Computed values

When PbV2O7 in P6_3/m, no. 176 is calculated with r2SCAN+U, the calculated Eg is 2.73 eV.
We ran HSE06 on Cs3VTe4 in Pnma, no. 62 and found that its calculated Eg is 1.73 eV.
We ran HSE06 on CsLaMgTe3 in Cmcm, no. 63 and found that its calculated Eg is 2.60 eV.
We ran r2SCAN+rVV10 on Mg6AsP3 in Ia-3 and found that its calculated Eg is 1.95 eV.
We ran r2SCAN+rVV10 on Cu4Al20TeS31 in P1, no. 1 and found that its calculated Eg is 1.85 eV.
When Gd3MgHO5 in Cmc2_1, no. 36 is calculated with HSE06, the calculated Eg is 5.00 eV.
We ran r2SCAN on LiCu3AlSbO6 in C2, no. 5 and found that its calculated Eg is 1.41 eV.
We ran HSE06 on PCl3 in Pnma and found that its calculated Eg is 4.94 eV.